Simulation summary

We ran HSE06 on r2SCAN geometries on a Ga atom (bonded to 4 O; 3.52 Å from the defect) at an O vacancy (charge +2; the missing O was bonded to 1 Ga and 3 Zn; nearest metals Zn at 2.1 Å, Zn at 2.1 Å, Ga at 2.1 Å, Zn at 2.3 Å and Ga at 3.1 Å) in amorphous InGaZnO4 (remark: such values missed their lab check; a learned potential made the glass) and found that its ⁷¹Ga C_Q is 17.0 MHz.